DFT results

Calculations on beta-Li3TaO4 in C2/c with DFT (r2SCAN) yield a heat of formation of -2.7 eV/atom.

With DFT (r2SCAN), we obtain for tetragonal Ba3O5Ti in I4/mcm, tetragonal a heat of formation of -3.2 eV/atom.

With DFT (r2SCAN), we obtain for a random solid solution of LuNb0.5Ta0.5O4 in C2/c, monoclinic a heat of formation of -3.5 eV/atom.

Calculations on a random solid solution of Cu2Cd0.75Fe0.25GeSe4 in I-42m, tetragonal with DFT (r2SCAN) yield a heat of formation of -0.4 eV/atom.

Calculations on a random solid solution of B0.969Ga0.031P in F-43m, cubic with DFT (r2SCAN) yield a heat of formation of -0.5 eV/atom.

With r2SCAN+U, we obtain for FeSiO3 in C2/c a heat of formation of -2.5 eV/atom. Experimentally, FeSiO3 (phase not stated) has a formation enthalpy of -276 kcal/mol (298 K).

With r2SCAN+rVV10, we obtain for monoclinic YCmCl6 in C2, monoclinic a heat of formation of -2.6 eV/atom.

With DFT (r2SCAN), we obtain for a random solid solution of Mg1.857Pd0.143Si in Fm-3m, cubic a heat of formation of -0.2 eV/atom.

Calculations on monoclinic BaO4W in P21/c, monoclinic with DFT (r2SCAN) yield a heat of formation of -2.8 eV/atom. Experiment gives BaO4W (I41/a) a formation enthalpy of -407.7 kcal/mol (298 K).

Calculations on monoclinic CrTe6V2 in C2/m, monoclinic with r2SCAN+rVV10 yield a heat of formation of -0.4 eV/atom.

With DFT (r2SCAN), we obtain for a random alloy of ScPt0.476Ni0.524Sn in P-62m a heat of formation of -0.8 eV/atom.

Calculations on a random alloy of Nb2Ga0.5Sn0.5C in P63/mmc with DFT (r2SCAN) yield a heat of formation of -0.5 eV/atom.

With r2SCAN+rVV10, we obtain for LaIBr in Cmcm a heat of formation of -1.8 eV/atom.

Calculations on a random solid solution of Sr0.333Ca2.667SiO in Pnma, orthorhombic with r2SCAN+rVV10 (remark: The cell didn't keep the structure that is given, since the atoms of one kind of site moved 0.18 Å together, so its values are those of a distorted form) yield a heat of formation of -1.6 eV/atom.

With r2SCAN+U, we obtain for a random solid solution of Ni0.375Zn0.625WO4 in P2/c, monoclinic a heat of formation of -2.0 eV/atom.

With r2SCAN+rVV10, we obtain for rhombohedral NiPt3Se8 in R-3m, rhombohedral a heat of formation of -0.4 eV/atom.

Calculations on wurtzite-stannite Cu2GeS4Zn in Pmn21, orthorhombic with DFT (r2SCAN) yield a heat of formation of -0.6 eV/atom.

Calculations on a random solid solution of Sc0.733Zr0.267Si in Cmcm, orthorhombic with DFT (r2SCAN) yield a heat of formation of -0.9 eV/atom.

Calculations on monoclinic Se9V2 in C2/c, monoclinic with r2SCAN+rVV10 yield a heat of formation of -0.5 eV/atom.

Calculations on a random solid solution of Cu3As0.125Sb0.875Se4 in I-42m, tetragonal with DFT (r2SCAN) yield a heat of formation of -0.2 eV/atom.

Calculations on orthorhombic Ba2O3Pd in Immm, orthorhombic with DFT (r2SCAN) yield a heat of formation of -2.2 eV/atom.

With DFT (r2SCAN), we obtain for a random solid solution of AlP0.892As0.108 in F-43m, cubic a heat of formation of -0.7 eV/atom.

With DFT (r2SCAN), we obtain for calcite-type CO3Zn a heat of formation of -1.6 eV/atom. In experiments on it, the formation enthalpy is -194.2 kcal/mol (298 K).

Calculations on a random solid solution of Ta3B0.5Ga1.5 in P4/mbm, tetragonal with DFT (r2SCAN) yield a heat of formation of -0.4 eV/atom.